{"formula": "Bi1 Ni3 Si5", "sg": "P3m1, No. 156", "xc": "r2SCAN", "remark": "doubtful: it includes the strain energy of another functional's geometry", "formation energy [eV per atom]": -0.21}
{"formula": "Mo2 N5 Nb2 Zr1", "sg": "Imm2, No. 44", "xc": "PET-OMat-S (machine-learned potential)", "formation energy [eV per atom]": -0.82}
{"formula": "Mo1 Re1 S3 Se1", "sg": "P3m1, No. 156", "xc": "MACE-MPA-0 (machine-learned potential)", "remark": "doubtful: it includes the strain energy of another functional's geometry", "formation energy [eV per atom]": -0.51}
{"formula": "BaSnO2S", "sg": "P4mm", "xc": "revPBE", "remark": "doubtful: it includes the strain energy of another functional's geometry", "formation energy [eV per atom]": -1.68}
{"formula": "In2 S6 Zn3", "sg": "P3m1, No. 156", "xc": "rev-vdW-DF2", "formation energy [eV per atom]": -0.73}
{"formula": "C2/c FeSiO3 clinopyroxene", "case": "ferromagnetic configuration", "xc": "revTPSS", "remark": "doubtful: it includes the strain energy of another functional's geometry", "formation energy [eV per atom]": -2.03, "experiment": "Fe2Si2O6 (ferrosilite, Pbca): formation enthalpy = -2388.8 kJ/mol (298 K)"}
{"formula": "Br4 Li1 Na3", "sg": "P-43m, No. 215", "xc": "PW91", "formation energy [eV per atom]": -1.69}
{"formula": "Al1 Ga1 In2 Sb4", "sg": "R3m, No. 160", "xc": "PBE+D3(BJ)", "formation energy [eV per atom]": -0.07}
{"formula": "As1 Te1", "sg": "Fm-3m, No. 225", "xc": "PBEsol", "formation energy [eV per atom]": 0.06}
{"formula": "ScAlO3", "sg": "R3m", "xc": "PBE", "formation energy [eV per atom]": -2.93}
{"formula": "SbGaAlN3", "sg": "Cc", "xc": "SevenNet-0+D3(BJ) (machine-learned potential)", "formation energy [eV per atom]": -0.48}
{"formula": "O3 Pb1 Ru1", "sg": "Pm-3m, No. 221", "xc": "PBEsol", "formation energy [eV per atom]": -1.04}